First-principles data

Task: estimate the DD-PBE0 result for tetragonal tin(IV) sulfide (P4₂/nmc, tetragonal).
Answer: theoretical E_gap 2.09 eV
Experimentally, SnS2 (CdI2 type, P-3m1) has a band gap of 2.21 eV (single crystal, 300 K, indirect, allowed transitions, optical absorption).

Q: What does WC give for monoclinic Zn₄S₂SeTe (Pm, monoclinic) (-0.8% uniaxial strain along [100])?
A: The theoretical E_gap is 0.86 eV.

Task: estimate the GW (G0W0 from HSE06) result for monoclinic sodium lithium selenide Na₂LiSe₃ (Cm, monoclinic).
Answer: theoretical E_gap 2.92 eV

Q: What does HSE give for ScAuIn5 (P4/mmm)?
A: The theoretical E_gap is 0.00 eV.

Q: What does DSH give for rhombohedral magnesium telluride (R3̄m, rhombohedral)?
A: The theoretical E_gap is 3.42 eV.
Measurements on MgTe (zincblende, F-43m) find a band gap of 3.4 eV (direct, low temperature).

Q: What does HISS give for hexagonal zirconium selenide Zr₂Se (P6₃/mmc, hexagonal)?
A: The theoretical E_gap is 0.00 eV.

Task: estimate the HSE result for cubic intermetallic LiMoOsAl (F4̄3m, cubic) (-2.4% biaxial strain in the (001) plane).
Answer: theoretical E_gap 0.00 eV

Q: What does HSE give for rhombohedral GeSi₁₃ (R3m, rhombohedral)?
A: The theoretical E_gap is 1.08 eV.

Q: What does BEEF-vdW give for cubic intermetallic AuCu₄In (F4̄3m, cubic)?
A: The theoretical E_gap is 0.00 eV.

Q: What does HSE give for tetragonal potassium thiogallate (I4/mcm, tetragonal)?
A: The theoretical E_gap is 4.06 eV.

Q: What does rMS-RPBEl give for tetragonal Cu₂SnSiS₄ (I4̄2m, tetragonal) (on the lattice of Cu2CoSiS4)?
A: The theoretical E_gap is 0.00 eV.

Q: What does r2SCANh give for cubic scandium palladium arsenide ScPdAs (F4̄3m, cubic)?
A: The theoretical E_gap is 0.92 eV.